We ran HISS on TaNbSi4 (Cm, No. 8) and found that its density of states within about 0.2 eV of the Fermi energy is 0.454 states/eV per atom.

We ran HSE06 on CsRb2Bi (Fm-3m, No. 225) and found that its D_calc is 4.477 g/cm³, its mean nearest-neighbour distance is 3.953 angstrom, its lattice constant a is 9.129 angstrom and its mean Bi-site bond distance (CN = 8) is 3.953 angstrom.

When BePbGe2P4 (I-4, No. 82) (on the lattice of BeCdGe2P4) is calculated with MACE-MPA-0 (machine-learned potential), the lowest optical-branch frequency at the BZ center (negative for an imaginary mode) is 27.50 cm-1.

We ran optB86b-vdW on HfS (I41md) (remark: without LO-TO splitting) and found that its highest-frequency Γ mode without LO–TO splitting is 358 cm-1.